Simulation summary

1. Ga3AlN4 (Cm), (010) surface, 4.8 Å film: HSE06@PBE electron affinity χ 3.82 eV
2. triclinic Hf₂ZrTiCl₁₆ (P1): rev-vdW-DF2 (remark: doubtful) mh* (harmonic average over directions) 1.907 m_0
3. trigonal MgZnTe₂ (P3m1), (112̄0) facet, 6.7 Å slab: DFT-PBE calculated band-gap energy 2.33 eV
4. Mg3Sn (P63/mmc), neutral Mg interstitial, 24-atom cell: DFT-r2SCAN electronic DOS in a window of about ±0.4 eV centered on the Fermi energy 0.335 states/eV per atom
5. trigonal MgCdSe₂ (P3m1), (112̄0) facet, 8.6 Å slab: DFT-PBEsol valence band maximum below the vacuum level 6.20 eV
6. RbLaRu2O6 (P4/mmm), neutral O vacancy (site 1 of 3), 30-atom cell, from the pure elements: MACE-MPA-0 (machine-learned potential) E_form 2.67 eV
7. Li2Mg (Cmcm), Sn substituting for Mg, 1 in 12: DFT-PBEsol electronic DOS in a window of about ±0.4 eV centered on the Fermi energy 0.446 states/eV per atom
8. tetragonal PdAu₂ (I4/mmm), (001) facet, 17.8 Å slab: EAM (force field) γ_surf 1.11 J/m²
9. trigonal InGa₃Te₂Se₂ (P3m1), neutral antisite Ga on the Se sublattice (GaSe) (site 2 of 2), 32-atom host supercell: PBE+D4 (remark: doubtful: the moment doesn't fit the electron count, so bands are partly filled on this k-mesh) total spin magnetic moment of the cell 0.556 Bohr magnetons, largest local spin magnetic moment μ_spin 0.187 Bohr magnetons
10. tetragonal LiLaIn₆ (P4/mmm): DFT-PBEsol a-axis length 4.627 Å, cell parameter along the c axis 9.031 Å, density 7.169 g/cm3, average nearest-neighbor distance ⟨dNN⟩ 3.154 Å, mean separation ⟨d⟩ between indium and its 12 closest neighbors 3.247 Å
11. monoclinic MoReS₄ (Cc): rev-vdW-DF2 formation enthalpy -0.73 eV/atom
12. monoclinic In₃Ga₄AlP₈ (Pm), neutral antisite In on the Ga sublattice (InGa) (site 2 of 4), 32-atom host supercell: DFT-PBE avg. 1NN radial relaxation around the defect (+ outward, − inward) 0.118 Å, largest displacement magnitude among host-lattice atoms 0.131 Å